With r2SCAN+rVV10, we obtain for monoclinic Ga<sub>2</sub>AlAsS<sub>3</sub> (010) (Cm) a VBM depth below vacuum of 5.9 eV.

Calculations on rhombohedral InGeSe<sub>3</sub> (R-3) with G0W0@HSE06 yield a smallest direct quasiparticle gap from G0W0 on top of HSE06 of 2.13 eV and a minimum direct gap minus fundamental gap (G0W0 on HSE06) of 0.38 eV.

With r2SCAN meta-GGA, we obtain for orthorhombic Ta<sub>4</sub>BeB<sub>3</sub> (013) (Amm2) a surface energy per unit area of 3.7 J m-2.

Calculations on Cu3HfSe4 (P-43m) with r2SCAN meta-GGA yield a cell volume per atom of 23 Å³/atom.